DFT results

Crystal, Symmetry, Case, Theory, Remark, Result
interstitial Bi in amorphous W4N, -, "atom relaxed after insertion at the largest voids, unweighted mean over sites", r2SCAN meta-GGA, a learned potential made the glass, Bader charge of Bi (at rest) -0.23 e; Bader volume of Bi (at rest) 20.4 Å³; magnetic moment of Bi (at rest) 0 μB; distance from Bi to its nearest atom (at rest) 2.64 Å
surface reaction CH3C(O)O_ads → CH2C(O)O_ads + H_ads on single-crystal Ir(100), -, -, RPBE//rev-vdW-DF2, -, activation barrier from the adsorbed reactant 1.38 eV
"gallium-doped Hf0.75Zr0.25O2 in the polar Pca2_1 phase, Ga on 12.5% of cation sites with compensating V_O on 3.12% of O sites", -, "0 GPa, Hf21Zr7Ga4O62 quasirandom supercell, single configuration", r²SCAN+rVV10, -, density 8.857 g/cm³; effective polar phonon frequency 291 cm-1
VN, P-6m2, "Ag migration by the vacancy mechanism, on V's site, paired with a vacancy of V, rich limits set by the pure elements or spontaneous vacancies, ignoring other compounds", RPBE on r²SCAN geometries, the same calculation in r2SCAN missed its lab check; a structure wasn't relaxed in its final electronic state; diffusion in real samples may be far faster, activation energy of diffusion with equilibrium vacancies (V-rich) 6.21 eV; activation energy of diffusion with equilibrium vacancies (N-rich) 4.26 eV
c-BN, -, "Vac_N–Mg_B center, most stable configuration of each charge state", HSE06 hybrid DFT, not checked against measurements, "change in formation energy at a hydrostatic volume change of -1.5% (charge +1, Fermi level at the valence band top) 289 meV; change in formation energy at a hydrostatic volume change of +1.5% (charge +1, Fermi level at the valence band top) -292 meV; change in formation energy at -2% biaxial strain in the (001) plane in the most favourable orientation (charge +1, Fermi level at the valence band top) 636 meV; change in formation energy at +2% biaxial strain in the (001) plane in the most favourable orientation (charge +1, Fermi level at the valence band top) -486 meV; change in formation energy at -1% strain under uniaxial stress along [110] in the most favourable orientation (charge +1, Fermi level at the valence band top) 162 meV; change in formation energy at +1% strain under uniaxial stress along [110] in the most favourable orientation (charge +1, Fermi level at the valence band top) -155 meV"
"NH2/NH-terminated β-Si3N4(0001) (6.0 and 6.0 nm⁻², respectively)", -, "reaction N-H* + N-Zr(C5H5)(NMe2)2* → (N)2Zr(C5H5)(NMe2)* + HNMe2 (later ligand exchange; following N-H* + ZrCp(NMe2)3 → N-Zr(C5H5)(NMe2)2* + HNMe2; the grafted Zr is bonded to one NH of the surface), lateral cell size 1.50 nm²", HSE06-D3(BJ)//r²SCAN+rVV10, r2SCAN+rVV10 missed its lab check on barriers; may be largely strain, activation barrier 0.83 eV; reverse barrier (from the adsorbed products) 0.95 eV
oxygen vacancy near the a-SiO2/β-Ga2O3(010) interface, -, "at a depth of 4.3 Å in amorphous SiO2 from interface 1, 2-fold coordinated by Si", r2SCAN meta-GGA, one site in one model; shallow levels aren't counted; a nearby site is lower; a lower state of another sort isn't counted, stable charge with the Fermi level at the VBM of β-Ga2O3 2 e; stable charge with the Fermi level at the CBM of β-Ga2O3 0.00 e
TaSi2, P6222, "substrate-free layer, 2.4 nm thick, parallel to the (0001) plane, 11-monolayer film, J ∥ [10-10], 300 K", PBEsol on rescaled r²SCAN geometries, not checked against measurements, ballistic conductance per width (Fermi level shifted by -0.2 eV) 11.3 G₀/nm; ballistic conductance per width (Fermi level shifted by -0.1 eV) 12.2 G₀/nm; ballistic conductance per width (Fermi level shifted by +0.1 eV) 12.2 G₀/nm; ballistic conductance per width (Fermi level shifted by +0.2 eV) 12.2 G₀/nm
TiSi2, P6222, "C40 crystal, stretched in the [2-1-10] direction, cell otherwise free to relax", DFT (PBEsol), -, true tensile stress (at 1% tensile strain) 3.16 GPa; true tensile stress (at 2.5% tensile strain) 7.54 GPa; true tensile stress (at 5% tensile strain) 13.8 GPa; true tensile stress (at 7.5% tensile strain) 18.8 GPa; true tensile stress (at 10% tensile strain) 22.6 GPa; true tensile stress (at 12.5% tensile strain) 25.2 GPa
five-coordinate site of ScF3(100), -, "reaction Sc* + PEt3(g) → Sc(PEt3)* at a top Sc atom (originally bonded to 5 F), A = 1.62 nm² per surface cell", rev-vdW-DF2//r²SCAN+rVV10, not checked against measurements; includes a rearrangement of the surface, reaction energy of the ligand's uptake -1.56 eV
single Co adatom on Co(0001) with 25% of the surface-layer atoms replaced by Pt, -, -, transition-state theory on RPBE, not checked against measurements; the added element's arrangement is assumed, rate per path of hopping in the easiest direction (25 °C) 21000 s⁻¹; rate per path of hopping in the easiest direction (100 °C) 880000 s⁻¹; rate per path of hopping in the easiest direction (250 °C) 6.1e+07 s⁻¹; rate per path of hopping in the easiest direction (400 °C) 6.3e+08 s⁻¹
Mo(110) (clean surface), -, "Co atom (in C11H10Co2O5; bonded to 4 C and Co, and to 2 Mo of the surface) of the adsorbed product of the step CCTBA → CO* + C11H10Co2O5* (CCTBA dissociates at its Co-C bond), surface coverage 0.89 nm⁻²", RPBE ΔSCF on r²SCAN+rVV10 geometries, not checked against measurements; the product may have lower forms; less sure for a transition metal in a compound, "core-level Co 2p3/2 binding-energy shift (relative to Co bonded to 5 C and Co in gaseous CCTBA, after adding the adsorbate-free surface's work function) -3.28 eV"
CdTe, -, Ir_Cd center, DD-RSH-CAM, "spin-orbit coupling matters here, and is left out; less sure for a partly filled d or f shell", transition level above valence band (0/-1) 1.68 eV; transition level below conduction band (0/-1) 0.28 eV
polar orthorhombic (Pca21) ZrO2 with Ca on 6.25% of the cation sites and Nb on 12.5% of the cation sites, -, "σ = 0, Zr26Nb4Ca2O64 SQS (one configuration), lowest path found for P reversal of 32 f.u., no constraint on the path", r2SCAN meta-GGA, not checked against measurements, switching barrier 19.5 meV per formula unit
a-HfO2/a-InGa3Zn2O8 stack, -, "O atom (bonded to 1 N at 1.49 Å, 1 Ga at 1.91 Å and 1 Zn at 2.19 Å; bonded to the added N; 6.0 Å into the amorphous InGa3Zn2O8 from the other interface) at an O vacancy with added N (charge +1; 6.7 Å into the amorphous InGa3Zn2O8 from the interface) in a stack", r²SCAN ΔSCF on HSE06 geometries, atoms' shifts narrowly missed their lab check; one small model of the interface; includes a wider rearrangement of the stack, core-level O 1s binding-energy shift (relative to the same atom without the defect) 2.03 eV
3.12 cat.% Sr-doped tetragonal HfO2 (P42/nmc) with 1.56% compensating plus 1.56% uncompensated vacancies on the O sites, -, "0 GPa, Hf31SrO62 quasirandom supercell, single configuration", r²SCAN+rVV10, "not checked against measurements; the tetragonal cell is distorted, and is tetragonal only on average", mean optical permittivity 4.84